Computed values

compound, case, method, remark, activation barrier from the adsorbed reactant [eV]
the reaction Ru(CH2CHCHCH2)(PhEt)* → Ru(CH2CHCHCH)(PhEt)* + H* on Ru(0001) precovered with 0.6 PhEt per nm², "1.59 nm² cell, PhEt: ethylbenzene", optB88-vdW//rev-vdW-DF2, the same calculation in rev-vdW-DF2 missed its lab check on clean surfaces' barriers; a bond is so stretched that an adsorbate may be little more than its pieces, 0.39
elementary step CCCH2CH2CHO* + * → CCCH2CH2CO* + H* on Ir(100), -, rev-vdW-DF2, this method missed its lab check, 0.01